[SCAN+rVV10] As₂Ge₂Te₅ (P3̄m1), Ag_Te center (next to 3 As), substituted fraction x = 1/20: calculated gap between filled and empty levels = 0.000 eV
[PET-MAD-S 1.6 (machine-learned potential)] Pd₁₆ScZr (C2/m): energy of formation = -0.44 eV per atom
[optPBE-vdW] Bi₄Sc₅Se, film with its surfaces parallel to the (001) planes, ≈15-Å-thick layer with the outermost Bi substituted by As, indices in the ordered crystal's lattice basis: density of states within about 0.2 eV of the Fermi level = 0.363 states/eV per atom
[DFT-LDA] (110) AlMo₂Ti₃ surface (P4/mmm), 9.1-Å-thick slab: work function = 4.77 eV
[r2SCAN meta-GGA] Ag3Zn4Al4 (P-1), neutral H interstitial, 33-atom cell: density of states within about 0.4 eV of the Fermi level = 0.275 states/eV per atom
[PET-OMat-S (machine-learned potential)] SrInP (P4/nmm) (remark: without LO-TO splitting): top optical phonon = 311 cm⁻¹
[PET-OMAD-S (machine-learned potential)] BeMg2SeS2 (Cm): bulk modulus = 59 GPa
[r2SCAN meta-GGA] Ir₃Ti₄V (I4/mmm): calculated band gap = 0.00 eV
[DFT (PBEsol)] Pd₃Sn₄ (R3̄m): volume = 20.8 Å³ per atom
[r2SCAN+rVV10] V2WMoTe8 (Pmm2): density of states within about 0.4 eV of the Fermi level = 0.404 states/eV per atom, largest spin moment on one atom = 1.342 μB
[r2SCAN+rVV10] (100) NiSiTh surface (I4₁md), 8.1-Å-thick slab: surface energy = 1.98 J/m²
[HSE06 hybrid DFT] (101) Ni₂Y₃Zn surface (P4/mmm), 9.7-Å-thick slab: calculated band gap = 0.00 eV
[PBEsol+DMFT] half-Heusler GeNiTi: largest lasting moment of a d shell in the paramagnet = 0.036 μB, largest instantaneous moment of a d shell = 1.606 μB
[HSE03] VMo4 (C2/m), (001) surface, 10.7 Å film: density of states within about 0.2 eV of the Fermi level = 0.629 states/eV per atom
[r2SCAN meta-GGA] (110) NZr₄ surface (Cmce), 5.6-Å-thick slab: density of states within about 0.2 eV of the Fermi level = 1.022 states/eV per atom
[r2SCAN meta-GGA] delta-AuSn, Mg_Sn center, substituted fraction x = 1/16: density of states within about 0.4 eV of the Fermi level = 0.305 states/eV per atom
[rSCAN] strontium trisulfide (SrS₃) (Aea2), (100) face, 16.9-Å-thick slab: electron affinity = 3.27 eV
[HSEsol] MoNb₄, film with its surfaces parallel to the (110) planes, thickness ≈ 10 Å, indexed as {310} in the underlying cubic cell, Ni substituted for the outermost Nb: density of states within about 0.2 eV of the Fermi level = 0.668 states/eV per atom
[r2SCAN meta-GGA] In5GaNAs5 (P1), neutral In vacancy (site 3 of 5), 24-atom cell, from the pure elements (remark: doubtful): defect formation energy = 3.43 eV
[r2SCAN+SOC] AgIn₈ (I4/mmm): calculated band gap = 0.00 eV
[HSE06 hybrid DFT] ordered Cd₀.₈₇₅Hg₀.₁₂₅Se₀.₈₇₅Te₀.₁₂₅ (P3m1), Va_Se⁰ center (site 5 of 7), periodic cell with 48 atoms: calculated widest gap near the Fermi level = 0.764 eV, calculated gap between filled and empty levels = 0.764 eV
[BEEF-vdW] HfZr5N5 (C2/m), (100) surface, 14.5 Å film: work function = 3.23 eV
[PBEsol+DMFT] ε-cobalt monosilicide, Bi_Co center, substituted fraction x = 1/16: largest lasting moment of a d shell in the paramagnet = 0.095 μB, largest instantaneous moment of a d shell = 1.339 μB
[HSEsol+SOC] Ta2NbWIr (Fmm2) (remark: doubtful: it includes the strain energy of another functional's geometry): energy of mixing from Ta2W2Ir and Ta2Nb2Ir in the I4/mmm structure = -31.02 meV/atom